First-principles data

strontium scandium oxide (SrSc2O2) (space group P21) | r2SCAN (remark: the magnetic order is undecided) | largest atomic moment: 0.09 μB | magnetisation: 0.01 T | size of the spin polarisation at Fermi level: 6 %
PbRuTeO6 (space group P-31c) | r2SCAN+rVV10 | largest atomic moment: 1.12 μB | magnetisation: 0.00 T | lead of parallel spins over the best other order: -12 meV per magnetic atom
iridium vanadium oxide (Ir2VO7) (space group P2/c) | r2SCAN+rVV10 | largest atomic moment: 0.25 μB | magnetisation: 0.00 T | size of the spin polarisation at Fermi level: 0.00 % | lead of parallel spins over the best other order: -8 meV per magnetic atom
Fe3WO6 (space group Pa-3) | r2SCAN+U | largest atomic moment: 3.37 μB | magnetisation: 0.00 T | lead of parallel spins over the best other order: -32 meV per magnetic atom
samarium molybdenum ruthenium silicide (SmMoRuSi2) (space group I-4m2) | PBEsol (remark: 4f moments left out) | largest atomic moment: 0.42 μB | magnetisation: 0.11 T | size of the spin polarisation at Fermi level: 11 % | lead of parallel spins over the best other order: 8 meV per magnetic atom
scandium cobalt hydride (Sc2Co4H) (space group R3m) | r2SCAN | largest atomic moment: 1.57 μB | magnetisation: 0.53 T | size of the spin polarisation at Fermi level: 22 % | lead of parallel spins over the best other order: 43 meV per magnetic atom
intermetallic Co13Ga3 (space group Amm2) | r2SCAN | largest atomic moment: 1.89 μB | magnetisation: 1.38 T | size of the spin polarisation at Fermi level: 35 % | lead of parallel spins over the best other order: 71 meV per magnetic atom
rhodium silicide (Rh3Si) (space group Pmma) | r2SCAN (remark: the magnetic order is undecided) | largest atomic moment: 0.77 μB | magnetisation: 0.24 T | size of the spin polarisation at Fermi level: 20 % | lead of parallel spins over the best other order: 0.1 meV per magnetic atom